## hexagonal RhSnZr (P6̄2c)
r2SCAN results
shear modulus G: 68 GPa
modulus of elasticity: 177 GPa